| formula | case | method | Ga–O distance to the 3 nearest O neighbors [Å] | Ga–O bond-stretching force constant (3 nearest O neighbours) [eV/Å²] | distance from Ga to each of its 4th through 6th closest O neighbors [Å] | bond-stretching force constant k between Ga and its 4th through 6th closest O atoms [eV/Å²] |
|---|---|---|---|---|---|---|
| α-aluminum(III) oxide | gallium replacing aluminum (GaAl), neutral charge state | hybrid DFT (HSE06) | 1.89 | 8.7 | 2.05 | 1.9 |